Simulation summary

The point defect Os<sub>Si</sub> in α-quartz O<sub>2</sub>Si [P3<sub>2</sub>21, No. 154] (charge +2, spin 1, about C2 symmetry, nucleus: Si with 4 O at 1.58 to 1.74 Å, 3.25 Å from the atom with the most spin, mean of 2 alike) was studied in HSE06 (remark: the ground state is unsure; the isotropic part lacks core polarization), where its smallest-magnitude principal value of the ²⁹Si hyperfine tensor equals -4.38 MHz, its ²⁹Si hyperfine parameter A<sub>2</sub> (principal values ordered by magnitude) equals -4.43 MHz and its silicon-29 hyperfine interaction along the principal axis of strongest coupling equals -7.56 MHz.

Within harmonic transition-state theory on RPBE//rev-vdW-DF2, the reaction RhCp(CO)2* → Rh(cyclo[CCHCHCHCH])(CO)2* + H* on Rh(211) precovered with 11.2 H per nm² (1.78 nm² cell) (remark: an adsorbate's ring lies on the surface, and has nearly left its metal; the barrier may be too low, as DFT didn't follow the whole path; DFT didn't follow the whole path; the saddle is mainly another motion than the bond's breaking; may be too fast, as any rise to the separated fragments isn't counted) is found to have a log10 k<sub>fwd</sub> (s⁻¹) at 200 °C of 5.7, a log10 k<sub>fwd</sub> (s⁻¹) at 300 °C of 7.0 and a log10 k<sub>fwd</sub> (s⁻¹) at 400 °C of 7.9.

Within RPBE, the clean NiAl(110) surface with an adsorbed Fe_3 cluster (unreacted with the surface) (remark: the same calculation in r2SCAN+rVV10 missed its lab check; the heaped form may be barely stable, or a saddle) is found to have a relative energy of the upright or heaped isomer with respect to the flat-lying isomer of 1.38 eV.

The point defect Li<sub>i</sub> in rhombohedral Sb<sub>2</sub>Te<sub>3</sub> [R-3m, No. 166] was studied in DD-RSH-CAM, where its d<sub>NN</sub>(Li–Te) at q = +1 equals 2.91 angstrom.

adsorbed HCO on chd-precovered (1.9 nm⁻²) Ru(0001) (1.59 nm² cell, chd: 1,3-cyclohexadiene) was studied in RPBE//rev-vdW-DF2 (remark: the same calculation in rev-vdW-DF2 missed its lab check on clean surfaces; an adsorbed state may be short-lived), where its formation energy referenced to gas-phase CH<sub>4</sub>, H<sub>2</sub>O and H<sub>2</sub> equals 1.90 eV.

Within PBEsol ΔSCF on r2SCAN geometries, a Zr atom (bonded to 6 O at 2.03 to 2.24 Å; 3.5 Å from the defect's centre; 3.2 Å into the orthorhombic Hf0.5Zr0.5O2 from the electrode's outer plane that the polarization points towards) at N on O's site (in the electrode's outer plane that the polarization points towards) in a stack of orthorhombic Hf<sub>0.5</sub>Zr<sub>0.5</sub>O<sub>2</sub> capacitor with W(001) electrodes and 6.0 excess oxygen atoms per nm² (remark: atoms' shifts narrowly missed their lab check; one small model of the interface; the stack has a lower, rebuilt form; includes a wider rearrangement of the stack; atoms move off their sites; without the defect, a final state screened by an electron from the metal, up to 1 eV under the poorly screened one; a final state screened by an electron from the metal, up to 1 eV under the poorly screened one) is found to have a Zr 3d core-level shift relative to the same atom in the defect-free structure of 0.07 eV, a Zr 3d ΔBE, initial-state part (with defect minus without, same atom) of 0.26 eV and a ΔE<sub>B</sub>^final(Zr 3d), screening term only, vs. the same atom without the defect of -0.19 eV.

An O atom (neighbours Ga at 1.90 Å (which has 5 O), In at 2.04 Å (6 O), In at 2.07 Å (5 O); 3.62 Å from the defect) at an O vacancy (charge 0; the missing O was bonded to 1 In and 2 Ga; nearest metals Ga at 1.4 Å, Ga at 2.0 Å, In at 2.1 Å, Ga at 3.4 Å and Ga at 3.4 Å) in a-In-Ga-O (cation ratio In:Ga = 1:2) (1 eV broadening, energy scale calibrated to ZnO's measured peak) was studied in LAK with a full core hole on r2SCAN geometries (remark: not checked against measurements; a learned potential made the glass), where its O K-edge XAS peak cross-section (1st of 2 peaks) equals 0.69 Mb and its cross section at the 2nd of 2 maxima in the O K-edge NEXAFS equals 1.07 Mb.

AlSb (F-43m) with O on 1.56% of the Sb sites (2.7×10²⁰ cm⁻³) (periodic array of neutral dopants, at the undoped r2SCAN+rVV10 lattice, site symmetry 3m, no spin-orbit coupling) was studied in LAK on r2SCAN geometries (remark: not checked against measurements), where its ΔE<sub>VBM</sub> (doped minus undoped, host cores aligned) equals -0.020 eV, its spectral weight P<sub>Km</sub>(k) of the valence band edge state equals 79 %, its O character at the top of the valence band equals 0.4 %, its spin splitting at the top of the valence band (E<sub>minority</sub> − E<sub>majority</sub>) equals 0.017 eV, its CBM energy of the doped crystal relative to the pristine CBM, after alignment at the host cores equals 0.012 eV and its Bloch character retained by the conduction band edge equals 88 %.

diffusion of the pair of substitutional Cl and a vacancy on Co sites along the coincidence interface of Si-terminated CoSi2(111) with β-Si3N4(0001) (matched at 4:1 surface cells, rotated by 0°, Si3N4 strained by -1.2% and -1.2%) was studied in PBEsol (remark: the same calculation in r2SCAN missed its lab check; an idealized interface; a path might leave an antisite behind; depends on the coverage, as the cell is narrow), where its lowest-direction migration energy relative to bulk equals -0.07 eV and its migration barrier in the easiest direction minus the bulk's, plus the segregation energy equals -1.34 eV.

the gas-phase ligand exchange Ru(acac)2(CO)2 + AlH3 → RuH(acac)(CO)2 + AlH2(acac) (acac: acetylacetonate) was studied in r2SCAN-D4//ωB97X-D3(BJ) (remark: not checked against measurements), where its Δ<sub>r</sub>H(298 K) equals -196.7 kJ/mol.

The reaction Ti-O + NH3 → Ti-NH2 + H-O of one molecule with one Ti-O bond in TiSi<sub>2</sub>O<sub>6</sub> in the amorphous state (at one 1.79 Å bond picked as typical, with the attacked Ti bonded to 4 O, and the leaving O to 1 Si and 1 Ti at an angle of 129° to the bond) was studied in r2SCAN on r2SCAN+rVV10 geometries (remark: the same calculation in r2SCAN+rVV10 missed its lab check on reaction energies; a learned potential made the glass; other bonds change too; the search is unsure in glasses with a metal; the attacked bond doesn't fully break), where its E(product) − E(empty glass) − E(free molecule) equals 0.55 eV.

an unsupported 6-cation-layer HfO<sub>2</sub> (001) slab cleaved from the monoclinic P21/c phase (2×1 cell, bare, doped with 2 Sm for Hf and 1 O vacancy per 53 Å² cell, dopants in the second cation layer) was studied in r2SCAN+rVV10 (remark: not checked against measurements; includes a move of the O vacancy to the surface), where its Sm incorporation energy from bixbyite Sm<sub>2</sub>O<sub>3</sub> with monoclinic HfO<sub>2</sub> formed equals 0.472 eV per Sm and its change in E<sub>vac</sub>(dopant side) − E<sub>vac</sub>(far side) due to doping equals -1.12 eV.

monolayer AlGaSeTe<sub>2</sub> in the α-In<sub>2</sub>Se<sub>3</sub> structure (bottom to top: Te-Al-Se-Ga-Te) (relaxed from a polar start, fourfold metal below and sixfold above) was studied in HSE06 on r2SCAN+rVV10 geometries (remark: not checked against measurements; the polar form is unstable; another form is lower than the polar one), where its OOP 2D polarization (positive when pointing up) equals -8.36 pC/m and its electric potential of the vacuum above relative to the vacuum below equals -0.944 V.

Within DD-PBE0 on HSE06 geometries, Sc on Hf's site next to Zr on Hf's site in monoclinic HfO2 [P21/c] (charge 0, spin 1/2, about C1 symmetry, nucleus: Hf with 7 O at 2.03 to 2.21 Å, 2.14 Å from the atom with the most spin) (remark: the isotropic part lacks core polarization) is found to have an isotropic hyperfine coupling constant of ¹⁷⁷Hf of -18.5 MHz and a ¹⁷⁷Hf anisotropic hyperfine parameter b (A∥ = a + 2b) of -0.77 MHz.

Within transition-state theory on RPBE//r2SCAN+rVV10, the reaction CH3* + H* → CH4(g) (recombinative desorption) at two neighbouring top atoms (In-CH3 and In-H) on InN(0001) with H background coverage around the reaction site (H on three top atoms in four, 1.30 nm² cell) (remark: r2SCAN+rVV10 missed its lab check on barriers) is found to have a log10 of the rate constant in s⁻¹ at 400 °C of -0.1, a log10 of the rate constant in s⁻¹ at 550 °C of 2.2 and a log10 of the rate constant in s⁻¹ at 700 °C of 3.8.

Within r2SCAN, a Zn atom (bonded to 3 O; to 4 O without the defect; 1.65 Å from the defect) at an O vacancy (charge 0; the missing O was bonded to 1 In and 2 Zn; nearest metals Zn at 1.7 Å, In at 1.8 Å, Zn at 2.3 Å, Zn at 3.4 Å and Zn at 3.5 Å) in a-In-Zn-O (cation ratio In:Zn = 1:1) (remark: such values missed their lab check; a learned potential made the glass; the structure isn't a minimum in HSE06) is found to have a ⁶⁷Zn quadrupole coupling C_Q (eQV_zz/h) of 20.4 MHz and an EFG asymmetry parameter η of 0.33.